DFT results

We ran HSE on La on Zr's site next to Si on Zr's site in monoclinic ZrO2 (P21/c) (charge 0, spin 1/2, about C1 symmetry, nucleus: Zr with 7 O at 2.03 to 2.24 Å, 2.22 Å from the atom with the most spin) (remark: a lower, rearranged state exists) and found that its quadrupolar coupling constant of ⁹¹Zr is 29.8 MHz, its η is 0.70, its spin density integrated over the atom's Voronoi cell is -0.008 electrons, its site-projected net spin of s character (PAW sphere) is -0.002 electrons, its local p-channel spin population (PAW-sphere projection) is -0.001 electrons and its d contribution to the site's PAW-sphere spin magnetisation is -0.006 electrons.
We ran HSE on a N–F defect pair (N_O–F_O) in HfZrO4 (Pc) (polar orthorhombic phase, Hf and Zr in alternate (001) planes, charge -1, spin 1/2, on the O site with 1 Hf and 2 Zr at a mean 2.11 Å and the O site with 2 Hf and 2 Zr at a mean 2.19 Å, about C1 symmetry, nucleus: Zr with 6 O at 2.11 to 2.41 Å and 1 F at 2.17 Å, with the most spin) (remark: not checked against measurements) and found that its quadrupolar coupling constant of ⁹¹Zr is 22.8 MHz and its η is 0.12.